DFT results

formula; symmetry; functional; bulk modulus B [GPa]
BaSrAuSb; F-43m; PBEsol; 40